DFT results

crystal  symmetry  system  functional  result
Be2GeSiAs4  I-4  Li atom occupying a Be lattice site (Li_{Be}), site 2c at 0 0.5 0.25  DD-RSH-CAM  acceptor ionization energy (-1/0) 0.04 eV; E_c − ε(-1/0) 1.25 eV
V4CrAl  C2/m  -  r2SCAN+SOC  magnetocrystalline anisotropy K 0.15 MJ/m³; magnetic anisotropy energy (MAE) 0.016 meV per magnetic atom
Zr3CoAl3Ge2  P-62m  -  r2SCAN+SOC  Zr orbital magnetic moment (spin quantization axis along c) -0.012 μ_B; Zr orbital moment for magnetization along the a axis -0.005 μ_B
Li4ScOsO6 (lithium scandium osmium oxide)  C2  189Os Mössbauer spectrum  r2SCAN  e²qQ for Os -1.25 mm/s; electric field gradient V_zz at Os -1.76 ×10²¹ V/m²; EFG asymmetry parameter η at the Os site 0.47